DFT results

GaAlO3 (space group R3c), +0.5% biaxial strain in the (0001) plane by PW91 → m<sub>h</sub>* (harmonic average over directions) 1.545 m_e
BaCd2P2 (space group P-3m1), -0.5% biaxial strain in the (11-20) plane by DFT (PBE) → m<sub>h</sub>* (harmonic average over directions) 0.172 m_e, energy relative to the unstrained structure 0.472 meV/atom, mean in-plane stress (negative in compression) -0.547 GPa